DFT results

Calculations on Nb$_2$PbSrO$_6$ (P4/mmm) with DFT (PBE) (remark: doubtful: it includes the strain energy of another functional's geometry) yield an E$_{form}$ of -2.34 eV per atom.
Calculations on CaZn3Se4 (Amm2) with WC (remark: doubtful: it includes the strain energy of another functional's geometry) yield an E$_{form}$ of -0.83 eV per atom.
With PET-MAD-S 1.6 (machine-learned potential), we obtain for GeBi$_2$Te$_4$ (R-3m) an E$_{form}$ of 0.01 eV per atom. Experiment gives it a formation enthalpy of -114 kJ/mol.
With revPBE, we obtain for baddeleyite-type TiO2 (P21/c) (remark: doubtful: it includes the strain energy of another functional's geometry) an E$_{form}$ of -2.76 eV per atom. Measurements on TiO2 (phase not stated) find a formation enthalpy of -218 kcal/mol (291 K, crystalline).
With DFT (PBEsol), we obtain for Sb$_2$FeGaO$_6$ (R3) an E$_{form}$ of -1.42 eV per atom.
Calculations on MoP (P6$_3$/mmc) with DFT (PBEsol) yield an E$_{form}$ of -0.74 eV per atom.
With DFT (PBE), we obtain for Lu4Ni13B4 (Cmmm) an E$_{form}$ of -0.40 eV per atom.
With optB88-vdW, we obtain for WHf$_3$Si$_2$ (C2) (remark: doubtful: it includes the strain energy of another functional's geometry) an E$_{form}$ of -0.51 eV per atom.